Computed values

* cotunnite (PbCl2) in Pnma, +0.8% uniaxial strain along [100]: HSE06@PBE calculated smallest direct gap 5.003 eV; vs experiment: unstrained PbCl2 (orthorhombic, Pnma): band gap 4.86 eV (5 K, from n=1 and n=2 excitons, assumed hydrogenic, exciton series)
* HfZrTiO6 in Imm2: r²SCAN+rVV10 calculated smallest direct gap 2.146 eV
* LaYAl2O6 in I-42m, -1.5% uniaxial strain along [001]: DFT-HSE06 calculated smallest direct gap 5.319 eV
* HfZrTiS6 in R3, on the lattice of HfZrTiSe6: DFT (LDA) calculated smallest direct gap 0.965 eV